Simulation summary

Formula	Space group	Case	Functional	Surface energy σ [J m⁻²]
CaSr3	Pm-3m	(111) surface, 6.8 Å film	SevenNet-l3i5 (machine-learned potential)	0.11
hexagonal AgLi (10-10)	P6$_{3}$/mmc	film thickness 5.1 Å	PBE	0.64